DFT results

r2SCAN run on IrBaLiH6 (F-43m, #216) finished: E_form = -0.58 eV/atom
PBEsol run on InTa2C (P63/mmc, #194) finished: E_form = -0.46 eV/atom
LDA run on NaCaInF6 (P3) finished: E_form = -3.31 eV/atom
PBEsol run on AlLiCa (P-62m, #189) finished: E_form = -0.05 eV/atom
LDA run on AlB3N4 (P-43m, #215) finished: E_form = -1.29 eV/atom
HSE06 run on TiAg2Zn (I4/mmm) (remark: doubtful: it includes the strain energy of another functional's geometry) finished: E_form = 0.05 eV/atom
r2SCAN run on Ag2MgBa (R-3m, #166) finished: E_form = -0.24 eV/atom
PBEsol run on TiHfGe2 (R-3m, #166) finished: E_form = -0.58 eV/atom
rSCAN run on Sn2SrTe3 (P-3m1, #164) finished: E_form = -0.80 eV/atom
r2SCAN+SOC run on Ti3TaHf2N6 (R32, #155) finished: E_form = -1.71 eV/atom
TM run on BiPt4Mn4Sb3 (P-43m, #215) (remark: doubtful: it includes the strain energy of another functional's geometry) finished: E_form = -0.28 eV/atom
HSE06 run on KMg2Cd2As3 (R-3m) (remark: doubtful: it includes the strain energy of another functional's geometry) finished: E_form = -0.56 eV/atom